DFT results

formula, symmetry, system, theory, unrelaxed formation energy [eV], change of net moment [μB]
Ba-Pt-Ga compound BaPt2Ga2, No. 14, "neutral Ga vacancy, lattice site 4e, (x, y, z) = (0.44, 0.65, 0.19), at the Ga-rich chemical potential", DFT (r2SCAN), 2.43, 0.0
Nb-Mn compound Nb8Mn, No. 139, "neutral Mn vacancy, manganese chemical potential at its upper limit", DFT (r2SCAN), 2.61, -1
MgNi3B2 (magnesium nickel boride), No. 181, "neutral Mg vacancy, magnesium chemical potential at its upper limit", DFT (r2SCAN), 2.08, 0.0
Mg5Te4S, I-4m2, "neutral S vacancy, S-rich", r²SCAN+rVV10, 4.86, 0.0
1T'-MoTe2, -, "neutral Te vacancy, lattice site 2e, (x, y, z) = (0.56, 0.25, 0.4), at the Te-rich chemical potential", r²SCAN+rVV10, 2.31, 0.0
Ba3FeN3 (barium iron nitride), No. 176, "neutral Fe vacancy, iron chemical potential at its upper limit", DFT (r2SCAN), 6.83, 2
Mg2P4SiSn, No. 82, "neutral Mg vacancy, 2c position, (x, y, z) = (0, 0.5, 0.25), magnesium-rich environment", DFT (r2SCAN), 4.49, 0.0
BaTa6O16 (barium tantalum oxide), No. 38, "neutral O vacancy, Wyckoff 4d, x = 0, y = 0.19, z = 0.58, oxygen-rich growth conditions", DFT (r2SCAN), 7.01, 0.0